DFT results

formula  case  theory  remark  result
Ga-Zn-O in the amorphous phase (Ga:Zn at. ratio 1:2)  Zn atom (bonded to 4 O at 1.88 to 2.17 Å), pristine, quenched model 2  r2SCAN meta-GGA  such values missed their lab check; a learned potential made the glass  ⁶⁷Zn quadrupole coupling constant (C_Q) 26.7 MHz; electric field gradient asymmetry parameter 0.69
otherwise H-covered Si(001)-2×1 with unrebonded SB steps  reaction GeH4(g) → GeH3* + H* (dissociative adsorption) at two neighbouring atoms of a step's edge (bare Si and bare Si), 4.73 nm² cell  transition-state theory on r2SCAN+rVV10  this method missed its lab check on barriers; a spin crossing wasn't calculated  log10 of the rate in s⁻¹ per unoccupied site for gas-phase reactant at 1 Torr crossing the barrier at 400 °C 2.9; log10 of the rate in s⁻¹ per unoccupied site for gas-phase reactant at 1 Torr crossing the barrier at 600 °C 2.9; log10 of the rate in s⁻¹ per unoccupied site for gas-phase reactant at 1 Torr crossing the barrier at 800 °C 2.9; log10 of the rate in s⁻¹ per unoccupied site for gas-phase reactant at 1 Torr crossing the barrier at 1000 °C 3.0; log k (base 10, s⁻¹) referenced to the adsorbed state, T = 400 °C 10.2